1. SrCu4Zn8 intermetallic in #139: r2SCAN+rVV10 elongation of the equilibrium shape 1, flatness of the equilibrium shape 1.008, share of the equilibrium shape on its main form of face 27 %, mean surface energy of the equilibrium shape 1.28 J/m², formation energy of a 5 nm particle 0.007 eV per atom, sphericity of the equilibrium shape 0.97